| Formula | Symmetry | Method | Mean atomic volume [Å3/atom] |
|---|---|---|---|
| Ra2WMoO6 | R-3m | r2SCAN+U | 14 |